Calculated properties

* alpha-Mg₂SiO₄: HSE calculated band gap 6.69 eV; vs measured: band gap = 8.8 eV (forsterite)
* Bi₃O₄Br (space group Pnna, No. 52): r²SCAN Vzz(Br) 5.37 ×10²¹ V/m², EFG asymmetry (Br) 0.34, magnitude of CQ(Br) 40.1 MHz, highest-frequency Br NQR line 20.4 MHz
* palladium tin telluride (Pd₃Sn₂Te₂) (space group P2₁/c, No. 14): r²SCAN per-atom electron population of the occupied Pd(4d) states 9.3, palladium 4d band centre (filled states only, Fermi level at zero) -3.50 eV, per-atom electron population of the occupied Sn(5s) states 1.6, tin 5s band centre (filled states only, Fermi level at zero) -7.37 eV, per-atom electron population of the occupied Sn(5p) states 2.3, tin 5p band centre (filled states only, Fermi level at zero) -3.22 eV
* barium uranium molybdenum oxide (BaUMoO₆) (space group C2/c, No. 15): r2SCAN+U DOS effective mass md* of the conduction band 31 m0, effective density of states in the conduction band at 300 K 4.3e+21 cm⁻³, energy of the next same-spin conduction band above the lowest conduction band 0.00 eV, hole eff. mass 4.6 m0, hole DOS mass mdh 5.8 m0, valence-band effective DOS at 300 K 3.5e+20 cm⁻³
* Sn₃Rh₂NiScLa₂ (space group Amm2, No. 38): r²SCAN N(EF) with SOC 0.58 per eV per atom
* calcium tantalum vanadium oxide (Ca₂TaVO₆) (space group P2₁/c, No. 14): r2SCAN+U per-atom electron population of the occupied Ta(5d) states 2.4, Ta 5d-band center vs. VBM (occupied states) -5.46 eV, per-atom electron population of the occupied V(3d) states 3.1, V 3d-band center vs. VBM (occupied states) -2.37 eV, per-atom electron population of the occupied O(2p) states 5.1, O 2p-band center vs. VBM (occupied states) -3.99 eV
* potassium lead manganese chloride (K₃PbMn₂Cl₉) (space group P3̄m1, No. 164): r2SCAN+U+rVV10 shifted to the HSE06 gap refractive index n (λ → ∞) 1.77, high-frequency dielectric constant ε∞ 3.14, optical constant n at 589 nm 1.81, long-wavelength refractive-index anisotropy 0.036, birefringence at a wavelength of 589 nm 0.041, Vd 26
* Cu2Au8Sn (space group Cmmm): r²SCAN mean atomic volume 17.5 Å3/atom